First-principles data

| Compound | Symmetry | Case | Functional | Calculated VBM–CBM gap [eV] |
|---|---|---|---|---|
| AlBP2 | P-4m2 | -1.5% uniaxial strain along [110], other dimensions held | HSE06 | 1.24 |
| CdSb2 | #33 | - | DD-r²SCANH+SOC | 1.19 |
| Ga5AlN6 | Cmmm | +1% biaxial strain in the (001) plane | HSE06 | 2.01 |
| ZrNiCuAl | #187 | - | PBEsol | 0.00 |
| Li6BiSb | P4/mmm | 1 + 1 superlattice | PBEsol | 0.38 |
| Mg5HgO6 | #187 | - | r2SCAN | 0.26 |
| Rh3CuIn4 | P4/mmm | - | BLYP | 0.00 |
| CuNb2Sb3 | #115 | +0.75% uniaxial deformation along [001] | TM | 0.00 |